{"formula": "a-Al2O3 with a surface OH coverage of 7.2 per nm²", "case": "reaction ZnEt2 → ZnEt* + Et* (ZnEt2 = diethylzinc), at a gas pressure of 10 Pa, in a 1.11 nm² simulation cell", "xc": "transition-state theory on optB88-vdW//r2SCAN+rVV10", "remark": "r2SCAN+rVV10 missed its lab check on sticking probabilities; a higher saddle may lie on the way; a lower path may exist; one patch of a glass that a learned potential made; other bonds change too; the slab has a lower form; with estimated vibrations", "log10 of the rate constant of the reaction from the adsorbed state in s⁻¹ (250 °C)": -0.8}
{"formula": "pristine Co(0001)", "case": "reaction AcOH → C2H3O2* + H* (by C-H scission; AcOH = acetic acid), at a gas pressure of 10 Pa, in a 0.84 nm² simulation cell", "xc": "transition-state theory on optB88-vdW//r2SCAN+rVV10", "remark": "r2SCAN+rVV10 missed its lab check on sticking probabilities; with estimated vibrations", "log10 of the rate constant of the reaction from the adsorbed state in s⁻¹ (250 °C)": 4.8}